Calculated properties

At the r2SCAN meta-GGA level, a Ge_Sb center in Fe4CaSb12 in No. 204 (on 1 of 24 sublattice sites) (remark: doubtful: the cells may be in different spin or electronic states, so their differences needn't come from the stated change) shows a substitution energy E_sub of 0.45 eV.